According to HSE06 hybrid DFT, an O vacancy near the interface of SiO2 on the ±c polar faces of 4H-SiC (1.2 Å into the amorphous SiO2 from interface 2, the C face, (000-1), of 4H-SiC against SiO2, total charge 0, reaction: Si-Si + H2O → Si-OH + H-Si) (remark: one path at one site in one model; the top is that of the reactants' approach, before the bond breaks; the bond breaks after this top; not checked against measurements) has a transition-state energy relative to the isolated neutral site and gas-phase H2O of -0.25 eV.